First-principles data

Calculations on a GeSiO4(010) slab (space group Cmmm, no. 65) (15.3 Å slab) with rigid-ion Morse (force field) yield an E_surf of 1.89 J/m².

Calculations on a LaAg2Sn2(100) slab (space group I4/mmm, no. 139) (6.8 Å slab) with DFT-HSE06 (remark: doubtful: it includes the strain energy of another functional's geometry) yield an E_surf of 1.05 J/m².

Calculations on a SrTcO3(100) slab (space group C2/m, no. 12) (6.1 Å slab) with DFT-PBEsol yield an E_surf of 0.48 J/m².

Calculations on the (11-20) surface of InGa4N2As3 (space group R3m) (3.7 Å film) with N12 (remark: doubtful: it includes the strain energy of another functional's geometry) yield an E_surf of -0.02 J/m².

With DFT-r2SCAN, we obtain for a Ca3IrSn3(110) slab (space group C2/m, no. 12) (8.4 Å slab) an E_surf of 0.89 J/m².

Calculations on a Rb2SrSn2Se4(010) slab (space group C2/m, no. 12) (4.2 Å slab) with r2SCAN+D3(BJ)-ATM (remark: doubtful: it includes the strain energy of another functional's geometry) yield an E_surf of 0.33 J/m².

Calculations on a K2CdSnS4(001) slab (space group I-42m, no. 121) (6.7 Å slab) with DFT-r2SCAN yield an E_surf of 0.76 J/m².

Calculations on an In4PAsSb2(11-20) slab (space group P3m1, no. 156) (8.8 Å slab) with DFT-r2SCAN yield an E_surf of 0.39 J/m².

With DFT-PBEsol, we obtain for a Mg2Pd4In3(11-20) slab (space group P-3m1, no. 164) (9.1 Å slab) an E_surf of 0.99 J/m².

Calculations on a rock-salt CeSb(001) slab (6.3 Å slab) with DFT-r2SCAN yield an E_surf of 0.66 J/m².

With DFT-HSE06, we obtain for the (110) surface of WCo3Al2 (space group P4/mmm) (5.8 Å film) (remark: doubtful: it includes the strain energy of another functional's geometry) an E_surf of 2.97 J/m².

Calculations on the (10-10) surface of WMoC (space group P-3m1) (10.5 Å film) with DFT (LDA) (remark: doubtful: it includes the strain energy of another functional's geometry) yield an E_surf of 3.51 J/m².